Q: What does r2SCAN+rVV10 give for the reaction SiHCl3(g) → SiCl3* + H* (dissociative adsorption) at the two atoms of one dimer (bare Si and bare Si) on otherwise Cl-terminated Si(001)-(2×1) (2.36 nm² supercell)?
A: The Δμ⊥ per cell (TS minus unreacted surface, positive toward vacuum) is 0.11 e Å, the Hirshfeld charge on the reacting H atom in the transition state is -0.06 e and the change in the cell's outward dipole (with the products adsorbed, from the surface before the step) is -0.01 e Å.